Simulation summary

BI<sub>3</sub> on Mo(321); rev-vdW-DF2 (remark: an adsorbate has partly split; some starts fell apart, so it may be short-lived); d<sub>min</sub>(I–Mo), adsorbate I to surface Mo 2.81 Å; max. I-B bond length (adsorbate) 2.69 Å
SiHI<sub>2</sub> on the Si-terminated tetragonal MoSi<sub>2</sub>(112) surface at an initial Mo coverage of 19.4 atoms/nm², slab area 1.24 × 10⁻¹⁴ cm² per cell; rev-vdW-DF2 (remark: an adsorbed state may be short-lived); d<sub>min</sub>(I–Mo), adsorbate I to surface Mo 2.73 Å; d<sub>min</sub>(Si–Mo), adsorbate Si to surface Mo 2.38 Å; max. I-Si bond length (adsorbate) 2.85 Å; Si–H bond length in the adsorbate 1.50 Å